Computed values

Task: estimate the LAK result for Co4Al3SiGe4 in I-42m (remark: doubtful: it includes the strain energy of another functional's geometry).
Answer: enthalpy of mixing ΔH_mix from the P4/nmm end members CoSiGe and CoAlGe -3.708 meV per atom